Computed values

Q: What does PBEsol give for Zn4N (Pm-3m)?
A: The bulk modulus is 99 GPa.